Simulation summary

r2SCAN+rVV10//rev-vdW-DF2 gives C2H5* on Al/Rh-terminated RhAl(110) (A = 1.01 nm²) (remark: not checked against measurements) an integral formation energy per adsorbate at 1.0 nm⁻², CH4(g)/H2(g) references of 1.39 eV, an integral formation energy per adsorbate at 3.0 nm⁻², CH4(g)/H2(g) references of 1.37 eV, an integral formation energy per adsorbate at 4.0 nm⁻², CH4(g)/H2(g) references of 1.33 eV, an integral formation energy per adsorbate at 4.9 nm⁻², CH4(g)/H2(g) references of 1.36 eV, an integral formation energy per adsorbate at 5.9 nm⁻², CH4(g)/H2(g) references of 1.41 eV and an integral formation energy per adsorbate at 6.9 nm⁻², CH4(g)/H2(g) references of 1.63 eV.
r2SCAN+rVV10//rev-vdW-DF2 predicts that an adlayer of acac on Al-terminated RuAl(100) (1.07 nm² cell, acac: acetylacetonate) (remark: not checked against measurements; a forced packing, past saturation) has a mean energy of formation per adspecies at a surface density of 5.6 nm⁻², relative to CH4(g), H2O(g) and H2(g) of 4.85 eV.
optB88-vdW//rev-vdW-DF2 predicts that an adlayer of OH on Si-terminated C54-TiSi2(111) (1.36 nm² cell) (remark: not checked against measurements; the surface itself rearranges; lies above a mixture of thinner and denser layers in rev-vdW-DF2) has an integral formation energy per adsorbate at 2.2 nm⁻², H2O(g)/H2(g) references of -1.05 eV and an integral formation energy per adsorbate at 4.4 nm⁻², H2O(g)/H2(g) references of -1.12 eV.
r2SCAN+rVV10//rev-vdW-DF2 predicts that C adlayer on the Rh(111) surface (A = 1.01 nm²) (remark: the slab's lower magnetic state isn't used) has an integral formation energy per adsorbate at 1.0 nm⁻², CH4(g)/H2(g) references of 1.40 eV, an integral formation energy per adsorbate at 4.0 nm⁻², CH4(g)/H2(g) references of 1.53 eV, an integral formation energy per adsorbate at 6.0 nm⁻², CH4(g)/H2(g) references of 1.74 eV, an integral formation energy per adsorbate at 7.9 nm⁻², CH4(g)/H2(g) references of 1.93 eV, an integral formation energy per adsorbate at 8.9 nm⁻², CH4(g)/H2(g) references of 2.11 eV and an integral formation energy per adsorbate at 9.9 nm⁻², CH4(g)/H2(g) references of 2.27 eV.